Simulation summary

compound	space group	case	functional	remark	log10 of the helium solubility (atoms per host atom) at 100 °C	log10 of the helium solubility (atoms per host atom) at 400 °C	log10 of the helium solubility (atoms per host atom) at 800 °C
IrAl	Pm-3m	interstitial He, under 1 bar of He, if no compound forms	PBEsol on rescaled r²SCAN geometries	not checked against measurements; the real crystal is probably full of vacancies, unlike this ideal one	-83.4	-48.9	-32.8
hexagonal Al1 C1 Ti2	P63/mmc, hexagonal	interstitial He, p(He) = 1 bar, compound formation neglected	r²SCAN+rVV10 on rescaled r²SCAN geometries	not checked against measurements	-39.7	-24.7	-17.8
W	Pm-3n	interstitial He, under 1 bar of He, if no compound forms	PBEsol on rescaled r²SCAN geometries	not checked against measurements	-79.5	-46.6	-31.2
hexagonal vanadium disilicide	P6222, hexagonal	interstitial He, p(He) = 1 bar, compound formation neglected	RPBE on rescaled r²SCAN geometries	not checked against measurements	-77.2	-45.6	-30.9